Computed values

Formula; Case; Functional; Remark; sum of the two in-plane components of the infrared intensity per cell [km/mol]
α-cristobalite SiO2(101) with 4.9 single silanols per nm²; "band of the Si-O stretch of O bonded to Hf and Si (mixed with the Hf-O stretch of O bonded to Hf and Si; one mode per cell) at the reacting site before the step O-HfCl3* + Me2NNH2 → O-HfCl2(NHNMe2)* + HCl (earlier: HfCl4 binds at O-H and loses Cl as HCl), 1.6 nm² cell"; PBEsol; "not checked against measurements; rough, from few k-points"; 240